DFT results

We ran hybrid DFT (HSE06) on the (11-20) face of Mn4AlC2As [P-6m2] (7.3 Å slab) (remark: doubtful) and found that its work function is 4.33 eV.

We ran DFT (LDA) on the (101) face of Rh5Zn intermetallic [P4/mmm] (5.2 Å slab) and found that its work function is 5.09 eV.

When the (110) face of LiNi2Si (lithium nickel silicide) [Fm-3m] (5.8 Å slab) is calculated with DFT (r2SCAN), the work function is 4.00 eV.

When the (10-10) surface of AlTiSiN [P63mc] (7.4 Å film) is calculated with DFT (r2SCAN) (remark: doubtful: a label or description may not fit the structure that was computed), the work function is 3.80 eV.

We ran hybrid DFT (HSE06) on the (100) surface of Sc2Cu2In [P4/mbm] (10.7 Å film) and found that its work function is 3.52 eV.

When the (001) face of Mn2Fe intermetallic [C2/c] (5.9 Å slab) is calculated with DFT (r2SCAN) (remark: doubtful), the work function is 5.09 eV.

When the (100) face of Pd5Zn2Si (palladium zinc silicide) [Pbam] (5.4 Å slab) is calculated with DFT (r2SCAN), the work function is 4.38 eV.

We ran optB88-vdW on the (010) face of AgAu3Sn intermetallic [C2/c] (14.8 Å slab) and found that its work function is 4.77 eV.

When the (110) face of Hf3MoRu2 intermetallic [P4/mmm] (6.8 Å slab) is calculated with optB88-vdW, the work function is 4.81 eV.

We ran DFT (r2SCAN) on the (11-20) surface of TiTa2WN4 [P3m1] (4.3 Å film) and found that its work function is 4.20 eV.

We ran hybrid DFT (HSE06) on the (11-20) surface of ZrNiCuAl [P-6m2] (10.3 Å film) and found that its work function is 4.32 eV.

We ran DFT (PBEsol) on the (010) face of CaMg5Cu2 intermetallic [Immm] (4.1 Å slab) and found that its work function is 3.24 eV.

When the (11-20) face of ZrNbCAs [P-3m1] (5.0 Å slab) is calculated with hybrid DFT (HSE06), the work function is 3.93 eV.

We ran hybrid DFT (HSE06) on the (10-10) surface of ScCo2 [P63/mmc] (12.4 Å film) and found that its work function is 3.49 eV.

We ran hybrid DFT (HSE06) on the (100) face of Sc2HfGe2 (scandium hafnium germanide) [P4/mbm] (14.2 Å slab) and found that its work function is 3.61 eV.

We ran r2SCAN+SOC on the (10-10) face of Sc2Au4ZnGa intermetallic [R-3m] (4.0 Å slab) and found that its work function is 4.03 eV.

We ran DFT (r2SCAN) on the (110) face of Rh3Pt intermetallic [P4/mmm] (7.6 Å slab) and found that its work function is 5.30 eV.

We ran hybrid DFT (HSE06) on a slab cut parallel to the (001) plane of MgZrSb (magnesium zirconium antimonide) (≈7-Å-thick layer with the outermost Mg substituted by Zn, indices in the ordered crystal's lattice basis) and found that its work function is 4.25 eV.

We ran DFT (r2SCAN) on the (100) surface of Ba3In2Ge2 [Immm] (11.2 Å film) and found that its work function is 3.16 eV.

When the (100) face of GeSiC [I41md] (10.0 Å slab) is calculated with r2SCAN+SOC, the work function is 4.70 eV.

We ran hybrid DFT (HSE06) on the (100) face of Ti2NbB4 (titanium niobium boride) [Immm] (7.6 Å slab) and found that its work function is 3.96 eV.

We ran optB88-vdW on the (11-20) face of CaLaRh4In2 intermetallic [P-6m2] (11.3 Å slab) and found that its work function is 3.85 eV.

We ran HISS+SOC on the (100) face of LaInO (lanthanum indium oxide) [P4/nmm] (10.1 Å slab) (remark: doubtful) and found that its work function is 2.26 eV.

When a two-dimensional crystal of Nb2Mo2S3Se5 [Cm] (2 monolayers) is calculated with DFT (LDA) (remark: doubtful), the work function is 5.92 eV.

When the (010) face of Pt2B (platinum boride) [Pnnm] (5.6 Å slab) is calculated with r2SCAN+SOC, the work function is 5.09 eV.

We ran DFT (PBEsol) on the (100) face of CoNi3 intermetallic [Imm2] (3.7 Å slab) and found that its work function is 4.59 eV.

When a slab cut parallel to the (001) plane of TaSn intermetallic (roughly 11 Å in thickness, outermost Sn sites occupied by Ge) is calculated with hybrid DFT (HSE06), the work function is 4.05 eV.

We ran DFT (PBEsol) on a (100) film of Co2Pd2Ni5 (about 10 Å thick (on the ordered crystal's own axes), with Pt for the outermost Co) and found that its work function is 5.18 eV.

We ran rVV10 on a two-dimensional crystal of Cu2Sb2Se5 [C2/m] (2 monolayers) and found that its work function is 5.56 eV.

When a slab cut parallel to the (001) plane of EuCrO3 (europium chromium oxide) (roughly 8 Å in thickness, outermost O sites occupied by Se) is calculated with hybrid DFT (HSE06), the work function is 5.88 eV.

When the (0001) surface of Rh [R-3m] (4.4 Å film) is calculated with rMS-RPBEl, the work function is 5.02 eV. In experiments on Rh (fcc, Fm-3m), the work function is 4.8 eV (photoelectric).

We ran hybrid DFT (HSE06) on a slab cut parallel to the (110) plane of CuAu5Sn4 intermetallic (roughly 12 Å in thickness, outermost Sn sites occupied by Si) and found that its work function is 4.52 eV.